{"compound": "bare anatase TiO2(101)", "system": "Si atom (bonded to 4 F, and to O of the surface) of intact adsorbed SiF4, coverage 0.86 per nm²", "method": "PBEsol ΔSCF on r²SCAN+rVV10 geometries", "remark": "its lab check passed, but had no case like this; at best metastable, as a reacted form is lower", "Si 2p3/2 binding energy (referenced to the vacuum level of the adsorbate-free surface, calibrated to one measured line) [eV]": 108.85}
{"compound": "amorphous HfO2 on monolayer MoS2", "system": "O atom (bonded to 2 Hf at 1.97 to 1.98 Å with an angle of 102°; 0.0 Å from the defect's centre; 1.2 Å into the amorphous HfO2 from the interface) at an O dangling bond (backed by two Hf) (charge -1; 1.2 Å into the amorphous HfO2 from the interface) in a stack", "method": "HSE06 ΔSCF on HSE06+D3(BJ) geometries", "remark": "atoms' shifts narrowly missed their lab check; one small model of the interface", "O 1s BE shift vs. the same atom without the defect [eV]": -2.68}
{"compound": "wurtzite-phase Al0.86Sc0.14N(0001) layer between two rhodium (111) contacts held at the same potential", "system": "single-domain ordered alloy film of 8 cation planes, less abundant cation in zigzag chains, atomically sharp contacts to fcc rhodium strained to the film, first plane at the interface P points away from", "method": "r²SCAN+rVV10", "remark": "not checked against measurements", "polar cation–anion offset (out of plane, cation plane no. 1) [Å]": 0.52, "polar cation–anion offset (out of plane, cation plane no. 2) [Å]": 0.56, "polar cation–anion offset (out of plane, cation plane no. 3) [Å]": 0.56, "polar cation–anion offset (out of plane, cation plane no. 4) [Å]": 0.56, "polar cation–anion offset (out of plane, cation plane no. 5) [Å]": 0.56, "polar cation–anion offset (out of plane, cation plane no. 6) [Å]": 0.56}
{"compound": "unfunctionalized AlN(10-10)", "system": "ordered monolayer of the thiol C12H23F3S (R-SH → RS* + H*, R = 12,12,12-trifluorododecyl, H* on a surface anion), molecular coverage 4.32 nm⁻², 2 per periodic cell", "method": "rev-vdW-DF2", "remark": "this kind of calculation missed its lab check; such tilts were far too large", "average chain tilt angle with respect to the surface normal [°]": 41}
{"compound": "MgCl2(10-14) facet", "system": "reaction Mg(PF3)* + 2 Cl* → Mg vacancy + MgCl2(PF3)(g) at a top Mg atom (originally bonded to 5 Cl), 1.56 nm² surface cell", "method": "RPBE//r²SCAN+rVV10", "remark": "not checked against measurements", "desorption energy (E_des) of the etch product [eV]": 1.81}
{"compound": "splitting of surface-bound N2O into surface-bound N2 and O on the ruthenium (0001) surface already carrying 1.9 cyclopentadienyl ligands per square nanometer", "system": "surface cell area 1.59 nm²", "method": "RPBE//rev-vdW-DF2", "remark": "not checked against measurements", "Δ_rE for separately adsorbed species [eV]": -2.72}
{"compound": "Sc2O3 with an amorphous structure", "system": "one triplet O2 molecule, single-cell bottleneck, center-to-nearest-atom distance 1.96 Å in the pristine glass, closest gas–glass approach 2.02 Å between O and O", "method": "rev-vdW-DF2 on r²SCAN+rVV10 geometries", "remark": "not checked against measurements; a learned potential made the glass; bonds of the glass change; the search can miss sites where the gas takes an electron or reacts; for the intact gas, which may also react with the glass; the gas is partly an ion, which semilocal DFT favours; some of the gas's spin passes to the glass; a lower path may be missing", "permeation energy barrier ΔE_perm (top of the easiest pathway through the glass, with the free gas as zero) [eV]": 4.06, "activation energy for diffusion, from the most stable site to the top of the easiest path through the glass [eV]": 2.73}
{"compound": "bare MgO(100)", "system": "gain peak (mostly the antisymmetric C-H stretch of CH3 bonded to Mg and Si) in the infrared difference spectrum (after less before, reacting groups only, field normal to the surface, 20 cm-1 line width) of the step SiMe3(NMe2) → SiMe3* + NMe2*, 1.4 nm² cell", "method": "r²SCAN+rVV10", "remark": "not checked against measurements; the product may have lower forms", "gain in integrated IR intensity per cell, taken as that of one line of matching height [km/mol]": 4.9}
{"compound": "the reaction SiH4* → SiH3* + H* on Rh(111) precovered with 11.9 F per nm²", "system": "1.01 nm² cell", "method": "harmonic transition-state theory on r²SCAN+rVV10//rev-vdW-DF2", "remark": "the same calculation in rev-vdW-DF2 missed its lab check on clean surfaces' barriers; an adsorbed state may be short-lived; the slab's lower magnetic state isn't used", "log10 of the backward rate constant in site⁻¹ s⁻¹ at 300 °C and unit coverages": 13.1}
{"compound": "bixbyite In2O3", "system": "O-O pair (O_i–O_i), defect charge -2, C1 point symmetry", "method": "r2SCAN", "shortest O–O bond length at the defect (80-site supercell, single k-point) [Å]": 1.497, "mean oxygen–indium neighbour distance (4 neighbours), defect's O nearest to In, 80-site cell, single-k-point sampling [Å]": 2.145, "total spin magnetic moment [μB]": 0}
{"compound": "[Ce(NO2)(H2O)7]2+ in water", "system": "distorted capped square antiprismatic, doublet, ligand bound by 2 O; ligand, in any protonation state: nitrite", "method": "B3LYP-D4/C-PCM with no outer waters", "minimum bond distance r(Ce–O_lig) [Å]": 2.648, "longest Ce–O(ligand) bond length [Å]": 2.711, "shortest Ce–OH2 bond length [Å]": 2.572, "length of the longest cerium–water bond [Å]": 2.605}
{"compound": "solid Na3(C7H18NSi)3 (C7H18NSi has SMILES CC(C)(C)[N-][Si](C)(C)C)", "system": "ordered representation of a disordered molecular crystal, in space group P-1, primitive cell containing 2 formula units", "method": "rev-vdW-DF2", "mean distance between bonded sodium and nitrogen atoms [Å]": 2.378, "mean bridged Na-Na distance [Å]": 3.568, "nearest H–H distance between neighbouring molecules [Å]": 2.12, "shortest intermolecular C···H distance [Å]": 2.85, "nearest C–C distance between neighbouring molecules [Å]": 3.70, "shortest intermolecular Na···C distance [Å]": 3.01}